Calculated properties

a-HfO₂ slab with 6.7 surface OH per nm², HfCl4 adsorbed on a full inhibitor layer of trimethoxy(propyl)silane (bound by Si(nPr)(OMe)3 + H* → SiC5H13O2* + CH4O; 2.5 per nm²), less one molecule per cell,, 1.19 nm² cell / r²SCAN+rVV10 (remark: one patch of a glass that a learned potential made) / shortest chlorine–hafnium distance, from the molecule to the surface 2.80 angstrom / shortest hafnium–oxygen distance, from the molecule to the surface 2.01 angstrom / elevation of the precursor's Hf above the highest non-hydrogen atom of the undisturbed layer -1.9 angstrom / net charge of the adsorbed molecule by Bader charge analysis -0.13 e